First-principles data

Si(100)-(2×1), with one H on each dimer atom, carrying the product of Si-H* + Ru(C6H6)(chd) → Si-Ru(C6H6)(chd·H)*, reaction Ru(C6H6)(chd·H)* + H2 → Ru(chd·H)(H2)* + C6H6 (with the co-reactant's H-H bond parted), 1.18 nm² slab cell, gas phase at 10 Pa | transition-state theory on ωB97M-V//r²SCAN+rVV10 (remark: not checked against measurements; a higher saddle may lie on the way; a lower path may exist; with estimated vibrations) | Arrhenius activation energy at 250 °C, relative to the adsorbed state: 1.17 eV | common logarithm of the forward reaction rate coefficient (per second, from the adsorbed state) at 250 °C: 0.1 | log10 of the reactive sticking coefficient at 250 °C: -12.0
bare Ru(0001), reaction Hf(NMe2)4 → C8H23HfN4* + H* (by C-H scission; Hf(NMe2)4 = tetrakis(dimethylamido)hafnium) at a full inhibitor layer of p-toluidine (bound by toluidine → C7H8N* + ½ H2; 1.9 per nm²), less one molecule per cell,, 1.57 nm² cell, gas at 10 Pa | transition-state theory on r²SCAN+rVV10 (remark: not checked against measurements; with estimated vibrations) | Arrhenius activation energy at 250 °C, relative to the adsorbed state: 0.28 eV | log₁₀ of the Arrhenius prefactor for the surface reaction starting from the adsorbed state, in s⁻¹, at 250 °C: 13.1 | common logarithm of the forward reaction rate coefficient (per second, from the adsorbed state) at 250 °C: 10.4 | log10 kr (reverse reaction, kr in s⁻¹) at 250 °C: 5.2 | log10 of the reactive sticking coefficient at 250 °C: 0.0
a-HfO2 (6.7 OH/nm²), reaction O-H* + HfCl4 → O-HfCl3* + HCl at a full inhibitor layer of trichloro(propyl)silane (bound by Si(nPr)Cl3 + H* → SiC3H7Cl2* + HCl; 2.5 per nm²), less one molecule per cell,, 1.19 nm² slab cell, gas phase at 10 Pa | transition-state theory on ωB97M-V//r²SCAN+rVV10 (remark: not checked against measurements; one patch of a glass that a learned potential made; with estimated vibrations) | Arrhenius activation energy at 250 °C, relative to the adsorbed state: 1.06 eV | common logarithm of the forward reaction rate coefficient (per second, from the adsorbed state) at 250 °C: 2.9 | log10 kr (reverse reaction, kr in s⁻¹) at 250 °C: 8.3 | Ea for desorption of the gaseous product (Arrhenius, 250 °C): 0.18 eV | decadic logarithm of the rate constant for release of the gaseous product from the surface in s⁻¹ at 250 °C: 12.5 | log10 of the reactive sticking coefficient at 250 °C: 0.0
pristine Cu(111), reaction Ru(EtCp)2 → C14H17Ru* + H* (by C-H scission; Ru(EtCp)2 = bis(ethylcyclopentadienyl)ruthenium) at a full inhibitor layer of octylphosphonic acid (bound by OctPO3H2 → PC8H18O3* + ½ H2; 5.4 per nm²), less one molecule per cell,, 1.48 nm² slab cell, gas phase at 10 Pa | transition-state theory on rev-vdW-DF2//r²SCAN+rVV10 (remark: not checked against measurements; from a constrained structure, not a true saddle; the inhibitors move aside, over an unknown barrier; the reference layer relaxed to a lower form; with estimated vibrations) | Arrhenius activation energy at 250 °C, relative to the adsorbed state: 3.69 eV | common logarithm of the forward reaction rate coefficient (per second, from the adsorbed state) at 250 °C: -21.6 | log10 of the reactive sticking coefficient at 250 °C: -36.9
amorphous RuO2 film on Ru(0001) bearing 3.8 OH/nm² (model of the native oxide on Ru), reaction O-H* + Ti(NMe2)4 → O-Ti(NMe2)3* + HNMe2 (Ti(NMe2)4 = tetrakis(dimethylamido)titanium), 1.57 nm² slab cell, gas phase at 10 Pa | transition-state theory on rev-vdW-DF2//r²SCAN+rVV10 (remark: this method missed its lab check on sticking probabilities; a structure isn't fully relaxed; includes a change of the surface's moments; includes a rearrangement of the surface; its electronic state is in doubt; one patch of a glass that a learned potential made) | Arrhenius activation energy at 250 °C, relative to the adsorbed state: 0.35 eV | common logarithm of the forward reaction rate coefficient (per second, from the adsorbed state) at 250 °C: 9.0
pristine W(110), reaction HfCp(NMe2)3 → C11H22HfN3* + H* (by C-H scission; HfCp(NMe2)3 = (cyclopentadienyl)tris(dimethylamido)hafnium) at a full inhibitor layer of aniline (bound by aniline → C6H6N* + ½ H2; 2.7 per nm²), 1.48 nm² slab cell, gas phase at 10 Pa | transition-state theory on optB88-vdW//r²SCAN+rVV10 (remark: not checked against measurements; with estimated vibrations) | Arrhenius activation energy at 250 °C, relative to the adsorbed state: 1.19 eV | common logarithm of the forward reaction rate coefficient (per second, from the adsorbed state) at 250 °C: -3.2 | log10 of the reactive sticking coefficient at 250 °C: -12.6
β-Si3N4(0001) terminated with 6.0 Cl/nm² and 6.0 NH/nm², reaction N-H* + RuCp2 → N-Ru(C5H5)* + CpH (RuCp2 = bis(cyclopentadienyl)ruthenium), 1.50 nm² slab cell, gas phase at 10 Pa | transition-state theory on HSE06-D3(BJ)//r²SCAN+rVV10 (remark: r2SCAN+rVV10 missed its lab check on sticking probabilities; a higher saddle may lie on the way) | Arrhenius activation energy at 250 °C, relative to the adsorbed state: 4.88 eV | common logarithm of the forward reaction rate coefficient (per second, from the adsorbed state) at 250 °C: -34.3 | log10 of the reactive sticking coefficient at 250 °C: -46.6
amorphous Ta2O5 with 4.7 OH per nm², carrying the product of Ru(chd)(CO)3 → Ru(chd)(CO)2* + CO, reaction Ru(chd)(CO)2* + H2 → Ru(chd)(CO)2(H2) (which leaves the surface), 1.27 nm² cell, gas at 10 Pa | transition-state theory on ωB97M-V//r²SCAN+rVV10 (remark: not checked against measurements; one patch of a glass that a learned potential made; the precursor's own reaction is doubtful; the saddle may be that of another motion; the slab has a lower form) | Arrhenius activation energy at 250 °C, relative to the adsorbed state: 0.61 eV | common logarithm of the forward reaction rate coefficient (per second, from the adsorbed state) at 250 °C: 6.4 | log10 kr (reverse reaction, kr in s⁻¹) at 250 °C: 6.8 | log10 of the reactive sticking coefficient at 250 °C: -6.1